Computed values

* HfF4(100), ligand transfer F* + WCl6 → Cl* + WFCl5, which hands Cl to a top Hf atom (originally bonded to 6 F), surface area of 1.52 nm² per cell: r2SCAN+rVV10 new Cl–Hf bond length in the product 2.30 Å
* an As dangling bond (backed by one As, one Ga and one In) with added O near the interface of Al2O3 on As-terminated In0.5Ga0.5As(001), 0.9 Å into the In0.5Ga0.5As from interface 1, the upper As-terminated (001) face of In0.5Ga0.5As against Al2O3: DFT-HSE06 (remark: one site in one model; a metastable level; a lower structure may be missing; the passivant doesn't stay bonded at the defect; the defect moves or rebonds away from this site; this method missed its lab check) Et − Ev (-2/-3), In0.5Ga0.5As 0.37 eV
* the reaction C2H6* → 2 CH3* on Al/Cu-terminated η2-CuAl(001) (axes b < c < a): harmonic transition-state theory on rev-vdW-DF2 (remark: this method missed its lab check on barriers) log10 k_fwd (s⁻¹) at 200 °C -10.2, log10 k_fwd (s⁻¹) at 300 °C -6.1, log10 k_fwd (s⁻¹) at 400 °C -3.2, log10 of the reverse rate coefficient in s⁻¹ per surface site at 300 °C, for unit coverages of the reacting species -10.8, common logarithm of the reaction probability per molecule striking the surface from the gas at 300 °C -18.0
* low-cristobalite SiO2(101) carrying 4.9 single (Q³) SiOH groups per 100 Å², reaction O-H* + BH3 → O-BH2* + H2 (first ligand exchange), in-plane supercell area of 1.63 nm²: transition-state theory on HSE06-D3(BJ)//r2SCAN+rVV10 with a CCSD(T) cluster correction (remark: r2SCAN+rVV10 missed its lab check on barriers) log10 of the pseudo-first-order rate constant (s⁻¹) for reaction of a free site with the gas at 1 Torr and 100 °C -2.7, log10 of the pseudo-first-order rate constant (s⁻¹) for reaction of a free site with the gas at 1 Torr and 200 °C -2.0, log10 of the pseudo-first-order rate constant (s⁻¹) for reaction of a free site with the gas at 1 Torr and 300 °C -1.5, log10 of the pseudo-first-order rate constant (s⁻¹) for reaction of a free site with the gas at 1 Torr and 400 °C -1.1, base-10 logarithm of the forward reaction rate constant (s⁻¹) from the adsorbed complex at 100 °C -1.4, base-10 logarithm of the forward reaction rate constant (s⁻¹) from the adsorbed complex at 200 °C 1.4
* O vacancy with added H near the amorphous La2O3/amorphous SiO2 interface, a-La2O3 side of interface 1, d = 3.1 Å: DFT-r2SCAN (remark: one site in one model; the passivant doesn't stay bonded at the defect; this method missed its lab check) O–H separation at charge state +3 0.995 Å, harmonic O-H stretch wavenumber, charge state +3 3109 1/cm, anharmonically corrected O-H stretching frequency, q = +3 2700 1/cm, harmonic ω(O-D) at charge state +3 2263 1/cm, O-D stretch frequency including anharmonicity, defect charge +3 2054 1/cm
* bare (0001)-oriented cobalt surface, surface Co atom (bonded to 9 Co, and to P of the adsorbate; level with the adsorbate-free surface's top heavy atom; one of 3 alike) beside reacted PCl3 (split into P (on Co) and 3 × Cl (on Co)), surface coverage 1.19 nm⁻²: r2SCAN ΔSCF on r2SCAN+rVV10 geometries (remark: its lab check passed, but had no case like this; its calibration, in a metal, may not carry over; other products may be lower; about the mean of a spin-split line) Co 2p3/2 core-level binding energy (CLBE, Fermi-level reference, aligned to one measured peak) 778.34 eV
* P-site-doped GaP (F-43m) with 3.9×10²⁰ Ge atoms per cm³ (1.56% of that sublattice), periodic neutral impurities, r2SCAN lattice of the undoped host, spin-orbit coupling neglected: LAK on r2SCAN geometries (remark: not checked against measurements; its carriers are neither clearly free nor bound) Ec(L) − E_CBM in the undoped host 0.229 eV, L-valley energy shift with respect to the CB edge due to doping 0.000 eV, Ec(Γ) − E_CBM in the undoped host 0.660 eV, Δ(EΓ − Ec) of the Γ conduction valley on doping -0.004 eV
* substitutional Bi at the Σ7 (321)[-111] symmetric tilt grain boundary in fcc Au, bismuth at an areal density of one atom per 0.32 nm² of interface, tensile loading normal to the interface at 0 K, no transverse strain allowed, 44-site bicrystal with a minimum width of 5.1 Å and interfaces 12 Å apart: DFT-r2SCAN (remark: a rearranged structure's, as its atoms slid first) mean lateral stress σ_lat at the normal-stress peak, tension positive 6.3 GPa, τ on the boundary plane at the highest normal stress 0.0 GPa
* freestanding ZrO2 membrane with (100) faces and 6 cation layers, derived from the polar oIII polymorph (Pca2_1), In-doped in the outermost cation plane, 2 Zr replaced and 1 O removed per 1×2 cell of 51 Å², no adsorbates, polar axis c: one-shot HSE06 on r2SCAN+rVV10 orbitals and geometries (remark: not checked against measurements; the doped film is only metastable; the k-mesh can miss a band edge) IE (dopant-side face) 8.33 eV, ionisation energy of the far face 8.34 eV, surface electron affinity on the side of the slab closer to the dopants 4.09 eV, surface electron affinity on the side of the slab furthest from the dopant atoms 4.10 eV, calculated electronic band gap (counting any surface states) 4.24 eV
* Zr on Al's site near the interface of amorphous ZrO2 on amorphous Al2O3, 1.0 Å into the amorphous Al2O3 from interface 1, at a site bonded to 5 O: DFT-r2SCAN (remark: one site in one model; the glass itself may hold the carrier; not converged with the cell's size; the same calculation in HSE06 missed its lab check) thermodynamic transition level ε(+1/-1) relative to the valence band maximum of amorphous ZrO2 3.83 eV
* outward hopping of atomic H at the Ru(10-11) facet, from the preferred subsurface site in the top 2.15 Å to the preferred adsorption site, at 1.5 H atoms per nm²: RPBE on rescaled rev-vdW-DF2 geometries (remark: the same calculation in rev-vdW-DF2 missed its lab check) overall energy barrier without zero-point correction 0.47 eV
* AuAl2 (purple plague) [Fm-3m], vacancy-mediated migration of manganese, replacing aluminum, with an aluminum-site vacancy as its partner: DFT-r2SCAN (remark: not checked against measurements; activation energies built on it missed their lab check) activation energy for migration in three dimensions 1.10 eV, highest transition-state energy among the impurity hops, referenced to the ground-state impurity–vacancy complex 1.10 eV
* reaction CH3OH* → CH2OH* + H* on Ir(111) precovered with 1.9 hfac per nm², 1.61 nm² cell, hfac: hexafluoroacetylacetonate: rev-vdW-DF2 (remark: this method missed its lab check on clean surfaces' barriers) transition-state energy relative to the adsorbed reactant 0.95 eV, reverse barrier height, Eb,rev, from products at infinite separation on the surface 0.90 eV
* outward diffusion of O at the Si/Ti-terminated TiSi(210) surface, axes b < c < a, the most weakly bound atom of an adsorbed layer of 5.1 O atoms/nm² (5 per cell), with the others left on the surface, from its most stable site 2.15 to 4.3 Å deep to that up to 2.15 Å deep: BEEF-vdW on rescaled rev-vdW-DF2 geometries (remark: not checked against measurements; not the effective barrier, as the route passes a lower minimum that would trap the atom) transition-state energy relative to the initial state, excluding zero-point energy 0.66 eV
* w-aluminum nitride, zinc–vacancy complex (Zn_Al–V_Al), charge 0, spin 1, about Cs symmetry, nucleus: Zn with 4 N at 1.98 to 2.04 Å, part of the defect, 3.16 Å from the atom with the most spin: PBEsol on HSE06 geometries (remark: the ground state is unsure; may be spin-contaminated) ⁶⁷Zn quadrupolar coupling constant CQ 20.1 MHz, Voronoi spin population of the atom -0.027 electrons
* bare monoclinic HfO2(-111), Si atom (bonded to H and 3 N, and to O of the surface) of intact adsorbed SiH(NMe2)3, coverage 0.76 per nm²: HSE06 ΔSCF on r2SCAN+rVV10 geometries (remark: not checked against measurements) Si 2p3/2 core-level shift relative to Si bonded to H and 3 N in gas-phase SiH(NMe2)3 0.84 eV
* alpha-alumina, carbon substituting for oxygen (C_O), total magnetic moment 0 μB for q = +4 and 1 μB for q = +3: HISS + one-dimensional multiphonon theory with HSE06 coupling (remark: it has rearranged away from the named sites; the same atoms are lower as another defect; an unsure charge correction; the repulsion is overstated; such values missed their lab check badly, and real capture can be far faster) direct multiphonon hole capture cross-section at 300 K, charge state +3 3.8e-22 cm²
* wurtzite Zn0.67Mg0.33O with Li on 4.17% of the cation sites and compensating vacancies on 2.08% of the O sites, stress-free, one quasi-random Zn30Mg16Li2O47 cell, uniform polarization reversal through the layered hexagonal structure: DFT-PBEsol (remark: not checked against measurements) polarization switching barrier 45.7 meV per formula unit, ΔE(reversed − initial), same dopant site occupancy 4.8 meV per formula unit, spontaneous polarisation along c, taken as half the switched charge 78.5 μC/cm²
* MgZn7Se8 [F-43m], interstitial C, an ordered alloy: DD-RSH-CAM (remark: a lower state may be missing; this method missed its lab check) most positive thermodynamically stable charge state 3 e, lowest thermodynamically stable charge state -2 e
* C [Fd-3m], Ag on C's site, net spin 2 μB at charge -1 and 1 μB at charge -2: DD-r2SCAN (remark: the spin is unsure; from an extrapolated curve; such barriers missed their lab check, and real ones can be far lower) classical activation energy for electron capture at charge -1, from the CC diagram 1.72 eV
* indium gallium oxide (amorphous, 3 In per 1 Ga), O atom (neighbours In at 2.12 Å (which has 5 O), In at 2.22 Å (6 O), In at 2.26 Å (6 O), In at 2.26 Å (6 O); 2.33 Å from the defect) at an O vacancy (charge +2; the missing O was bonded to 2 In and 1 Ga; nearest metals Ga at 2.3 Å, In at 2.5 Å, In at 2.5 Å, Ga at 2.6 Å and In at 2.9 Å): LAK with a full core hole on r2SCAN geometries (remark: such values missed their lab check; a learned potential made the glass) ΔE_onset (O K-edge XAS, relative to the same atom without the defect) -0.07 eV, shift of the intensity-weighted mean energy of the O K-edge absorption vs. the same atom with the defect absent -0.30 eV
* polar o-phase Hf0.5Zr0.5O2 (Pca21, No. 29) with S at an anion-site fraction of 6.25%, zero stress, single Hf16Zr16O60S4 SQS, homogeneous polarization switching via Pbcm, O ions crossing the cation planes: HSE06 on r2SCAN+rVV10 geometries (remark: not checked against measurements) polarization switching barrier 83.1 meV per formula unit
* wurtzite gallium nitride [P6_3mc], fluorine–zinc complex (F_N–Zn_Ga), charge 0, spin 1/2, about C1 symmetry, nucleus: Ga with 3 N at 1.95 to 1.96 Å, with the most spin: PBEsol on HSE06 geometries (remark: this charge is never the stable one) CQ(⁶⁹Ga) 33.9 MHz, Voronoi spin population of the atom 0.317 electrons
* indium zinc oxide (amorphous, 1 In per 2 Zn), In atom (bonded to 6 O at 2.08 to 2.31 Å), pristine structure from quench run 5: DFT-r2SCAN (remark: such values missed their lab check, which had only other elements; a learned potential made the glass) ¹¹⁵In quadrupolar coupling constant C_Q 197 MHz, quadrupole asymmetry parameter η 0.54
* one helium atom introduced into the amorphous Ti35Al15N50 structure, in one cell, at the most stable site, with nearby atoms Al 2.43, Al 2.53, N 2.63, Ti 2.70, N 2.72, Al 2.73, N 2.75, Ti 3.40 Å away, without zero-point energy: PBEsol on rescaled r2SCAN geometries (remark: not checked against measurements; the glass itself settled at a site, which makes this unsure; a most stable site has a host atom moved to another place, and a lower one may have been missed; a learned potential made the glass) incorporation energy at the most stable site per atom, relative to He gas 0.38 eV
* bare β-Si3N4(0001), C atom (in C2H7Si; bonded to 3 H and Si; one of 2 alike) of reacted SiHMe3 (split into C2H7Si (on N and Si) and CH3 (on Si)), coverage 0.67 per nm²: PBEsol ΔSCF on r2SCAN+rVV10 geometries (remark: its lab check passed, but had no case like this; the surface is metastable, as it has a lower form; other products may be lower) C 1s binding energy (referenced to the vacuum level of the adsorbate-free surface, calibrated to one measured line) 289.93 eV
* polar o-phase HfO2 (Pca21, No. 29) with Se at an anion-site fraction of 3.12%, fully relaxed Hf32O62Se2 supercell: DFT (LDA) (remark: not checked against measurements) calculated electronic band gap (counting any defect levels) 2.22 eV
* SnSSe/HfSe2 heterobilayer (SnSSe on top, ordered S-Sn-Se from the bottom) under interlayer sliding from AbC AcB to AbC BaC stacking, bottom-up stacking notation, uppercase anions, strained into a commensurate 1×1 cell: optB86b-vdW (remark: not checked against measurements) lattice const. 3.739 Å
* GeS2 glass, one Kr atom, at the migration bottleneck of one glass model, centred 2.32 Å from the nearest atom before gas insertion, tightest contact 3.10 Å from guest Kr to host S: r2SCAN+rVV10 (remark: not checked against measurements; a learned potential made the glass) percolation barrier for permeation through the glass, measured from the free gas 0.66 eV, diffusion barrier (highest point on the lowest-barrier path through the glass, relative to the lowest-energy site) 0.99 eV, ZPE-corrected minus uncorrected permeation barrier 0.01 eV
* TiSi2 (titanium disilicide) [Cmcm], carbon–vacancy complex (C_i–V_Ti), in a hole beside the vacant site: DFT-r2SCAN (remark: not checked against measurements) formation energy relative to that of another arrangement of the same pair -0.06 eV, relative formation energy of C (most stable site = 0) under extreme Ti-rich conditions, at which a native defect forms at no energy cost 2.86 eV, relative formation energy of C (most stable site = 0) under extreme Si-rich conditions, at which a native defect forms at no energy cost 0.00 eV, defect formation energy relative to the lowest-energy C site, with chemical potentials halfway between their extremes 1.04 eV
* α-AlF3(01-12), five-coordinated site, reaction Al(dmae)2* + F* + Hdmae(g) → Al(dmae)3* + HF(g) (dmae = 2-dimethylaminoethoxide) at a top Al atom (originally bonded to 5 F), surface area of 1.92 nm² per cell: RPBE//r2SCAN+rVV10 (remark: not checked against measurements; a state may be metastable; crowded by its periodic images) energy change on ligand uptake 1.89 eV
* platinum in place of an tungsten atom in amorphous W36Si14N50, sample mean, one value per site: RPBE on r2SCAN geometries (remark: not checked against measurements; a learned potential made the glass; only 1 site gave a value; sites were chosen for an easy hop of the host's atom) binding energy of the solute–V_W pair at neighbouring sites (positive = bound) 0.61 eV